DFT results

cubic Cu6CrO8Br in Fm-3m, #225 by r2SCAN, with a whole hole (remark: may be 1 to 2 eV off in a magnet with no gap) -> O K-edge first-peak energy with a full core hole 529.92 eV, position of the first maximum in the first derivative of the full-core-hole O K-edge XAS spectrum 529.4 eV, O K-edge XANES main peak position with a full core hole 529.9 eV